hydroxylated monoclinic HfO2(001) with a bridging OH coverage of 7.6 per nm², in which 5.7 OH per nm² have been replaced by Br, 1.05 nm² cell / r²SCAN+rVV10 (remark: from a provisional projection) / mean Br-Hf ICOHP (added Br bonded to 2 Hf) -3.12 eV / mean Br-Hf bond order ICOBI (added Br bonded to 2 Hf) 0.52